Calculated properties

Formula & Case & Method & Remark & Mean length of the stretching bonds [Å] \\
\hline
hydroxylated m-ZrO2(-111) with 4.5 bridging OH/nm² & band of the Zr-O stretch of O bonded to Mo and three Zr (mixed with the Mo-O stretch of O bonded to Mo and three Zr; Zr-O stretch of O bonded to Mo and Zr; one mode per cell) at the reacting site after the step O-H* + MoO2Cl2 → O-MoO2Cl* + HCl, 1.3 nm² surface cell & rev-vdW-DF2 & the product may have lower forms & 2.206 \\